crystal, symmetry, case, theory, remark, result
SnBi4Se7, P-3m1, -, revTPSS, -, hole eff. mass (directional harmonic avg.) 0.293 mₑ
K2HfTeO6, Fm-3m, -, DFT (r2SCAN), doubtful, hole eff. mass (directional harmonic avg.) 1.445 mₑ
Cd2GeSiP4, I-4, -, DFT (r2SCAN), -, hole eff. mass (directional harmonic avg.) 0.268 mₑ
MgPb2SnSe3S, Pm, -, hybrid DFT (HSE06), doubtful: the gap is so narrow that the bands may be inverted, hole eff. mass (directional harmonic avg.) 0.121 mₑ
Mg2HgTe3, Cc, -, PBEsol+D3, -, hole eff. mass (directional harmonic avg.) 0.330 mₑ
CdY4Se7, Cm, -, DFT (r2SCAN), -, hole eff. mass (directional harmonic avg.) 0.538 mₑ; Voigt–Reuss–Hill shear modulus 30.07 GPa; isotropic Young's modulus in the Voigt–Reuss–Hill (VRH) scheme 78.45 GPa; ν_VRH 0.305; polycrystalline longitudinal elastic wave velocity vl 4.412 km/s
Cd3MgS2Te2, R3m, -, DFT (r2SCAN), -, hole eff. mass (directional harmonic avg.) 0.320 mₑ
Pb4SSeTe2, Pmm2, -, DFT-PBEsol, doubtful: the gap is so narrow that the bands may be inverted, hole eff. mass (directional harmonic avg.) 0.096 mₑ
Mg3SSeTe, Cm, -, HISS+SOC, doubtful, hole eff. mass (directional harmonic avg.) 0.683 mₑ
In2Al4AsP3Sb2, C2, -, TPSS, -, hole eff. mass (directional harmonic avg.) 0.317 mₑ
Pb4SSe2Te, C2/m, -, TASK, doubtful, hole eff. mass (directional harmonic avg.) 0.172 mₑ
RbNa2H3, Immm, -, rSCAN, -, hole eff. mass (directional harmonic avg.) 1.786 mₑ
KBC, P-6m2, -, DFT (r2SCAN), doubtful, hole eff. mass (directional harmonic avg.) 0.439 mₑ
BaSrF4, P4/nmm, 2 + 2 superlattice, DFT-PBEsol, doubtful, hole eff. mass (directional harmonic avg.) 3.419 mₑ
Cs3KH4S4, R3m, -, DFT-PBEsol, -, hole eff. mass (directional harmonic avg.) 0.998 mₑ; Voigt–Reuss–Hill shear modulus 3.36 GPa; isotropic Young's modulus in the Voigt–Reuss–Hill (VRH) scheme 9.23 GPa; elastic modulus C11 23.27 GPa; elastic modulus C12 13.57 GPa; elastic modulus C13 8.69 GPa
Fr6Se2IBr, P-6m2, -, DFT-PBEsol, doubtful, hole eff. mass (directional harmonic avg.) 4.016 mₑ
Rb2Ra2O3, C2/m, -, r2SCAN+D4, doubtful, hole eff. mass (directional harmonic avg.) 1.955 mₑ
HgPbS2, Cm, -, DFT-PBEsol, -, hole eff. mass (directional harmonic avg.) 0.446 mₑ
CsKS2, Imm2, -, r2SCAN+D3(BJ), doubtful, hole eff. mass (directional harmonic avg.) 2.334 mₑ
KRbZnSe2, Ima2, -, DFT-PBEsol, doubtful, hole eff. mass (directional harmonic avg.) 1.627 mₑ
CsTl2InBr4, P2/m, -, DFT (r2SCAN), doubtful, hole eff. mass (directional harmonic avg.) 0.456 mₑ
SnHgS2, P-3m1, -, TASK, -, hole eff. mass (directional harmonic avg.) 0.657 mₑ
HfSnGe2O8, Cmm2, -, DFT (LDA), -, hole eff. mass (directional harmonic avg.) 1.636 mₑ
Rb2AsCl5, I4mm, -, DFT-PBEsol, doubtful, hole eff. mass (directional harmonic avg.) 2.196 mₑ
Ca4BiTe2Br, I4/mmm, -, DFT (LDA), -, hole eff. mass (directional harmonic avg.) 0.396 mₑ
HfTiN2S, I4mm, -, DFT-PBEsol, -, hole eff. mass (directional harmonic avg.) 0.465 mₑ; Voigt–Reuss–Hill shear modulus 26.35 GPa; isotropic Young's modulus in the Voigt–Reuss–Hill (VRH) scheme 74.31 GPa; elastic modulus C11 180.3 GPa; elastic modulus C12 118.9 GPa
CuInSO, C2/m, -, DFT-PBEsol, doubtful, hole eff. mass (directional harmonic avg.) 0.911 mₑ
InGaSSe, R3m, -, r2SCAN+D4, -, hole eff. mass (directional harmonic avg.) 0.343 mₑ
BaSr2CaSe3S, Pm, -, DFT-PBEsol, -, hole eff. mass (directional harmonic avg.) 0.428 mₑ; Voigt–Reuss–Hill shear modulus 28.76 GPa; isotropic Young's modulus in the Voigt–Reuss–Hill (VRH) scheme 71.61 GPa; maximum phonon frequency at Γ (simulation cell) 220.5 cm-1; mixing energy relative to BaSr2CaSe4 and BaSr2CaS4 in the P2/m structure 10.64 meV/atom; ν_VRH 0.245
AlGeTe3, P-31m, -, r2SCAN+rVV10, -, hole eff. mass (directional harmonic avg.) 0.320 mₑ
RbNaLi2Se2, P4mm, -, DFT (r2SCAN), doubtful, hole eff. mass (directional harmonic avg.) 0.985 mₑ
PbCd3Se2Te2, Amm2, -, DFT (r2SCAN), -, hole eff. mass (directional harmonic avg.) 0.687 mₑ